Simulation summary

Task: estimate the DFT (r2SCAN) result for Li6Cu4MgZn4Si5S20 [#82].
Answer: net spin moment 0.00 μB per atom

Task: estimate the r2SCAN+rVV10 result for WTeSe [#186].
Answer: net spin moment 0.00 μB per atom

Task: estimate the r2SCAN+U result for W2Sb4O13 [#1].
Answer: net spin moment 0.00 μB per atom

Q: What does DFT (r2SCAN) give for La2Au3Sn5 [#36]?
A: The net spin moment is 0.00 μB per atom.

Task: estimate the DFT (r2SCAN) result for Ag3Sb [#194].
Answer: net spin moment 0.00 μB per atom

Task: estimate the r2SCAN+rVV10 result for CsTa7Te4 [#65].
Answer: net spin moment 0.00 μB per atom

Task: estimate the DFT (r2SCAN) result for Th3Cu3Sb4 [#220].
Answer: net spin moment 0.00 μB per atom

Task: estimate the SCAN result for IrSn2 [#225].
Answer: net spin moment 0.00 μB per atom

Q: What does DFT (r2SCAN) give for Sc6RuPd2 [#189]?
A: The net spin moment is 0.00 μB per atom.

Q: What does DFT (r2SCAN) give for Zr2CBi2 [#194]?
A: The net spin moment is 0.00 μB per atom.

Task: estimate the DFT (r2SCAN) result for Y2AlIrMo2O12 [#4].
Answer: net spin moment 0.00 μB per atom

Task: estimate the DFT (r2SCAN) result for Hf6Pd16Al7 [#225].
Answer: net spin moment 0.00 μB per atom

Q: What does r2SCAN+rVV10 give for K2MgTe2 [#115]?
A: The net spin moment is 0.00 μB per atom.

Q: What does DFT-PBEsol give for InGa5Sb29 [P3m1]?
A: The net spin moment is 0.00 μB per atom.

Q: What does DFT (r2SCAN) give for Ni2Pt3Hg2 [#65] (remark: the magnetic order is undecided)?
A: The net spin moment is 0.39 μB per atom.

Task: estimate the hybrid DFT (HSE06) result for Rb3DySc2O6 [#193] (remark: 4f moments left out).
Answer: net spin moment 0.00 μB per atom

Q: What does DFT (r2SCAN) give for NbO2Cl [P4/n]?
A: The net spin moment is 0.00 μB per atom.

Task: estimate the r2SCAN+rVV10 result for RbSbO3 [#148].
Answer: net spin moment 0.00 μB per atom

Task: estimate the DFT-PBEsol result for Cs2PtCd [#164].
Answer: net spin moment 0.00 μB per atom

Task: estimate the DFT (r2SCAN) result for LiSrCaMg2AlN4 [#11].
Answer: net spin moment 0.00 μB per atom

Q: What does r2SCAN+rVV10 give for CsTi9Sn3Bi4 [#187]?
A: The net spin moment is 0.02 μB per atom.

Task: estimate the r2SCAN+rVV10 result for BaTe3 [P-421m].
Answer: net spin moment 0.00 μB per atom

Task: estimate the DFT (r2SCAN) result for Y2MgZrO6 [#14].
Answer: net spin moment 0.00 μB per atom

Task: estimate the DFT (r2SCAN) result for ThRu3 [#51].
Answer: net spin moment 0.00 μB per atom